DFT results

ordered Hf0.5Ti0.5 (Pm-3m), (100) slab / PBEsol / surface formation energy 1.77 J m-2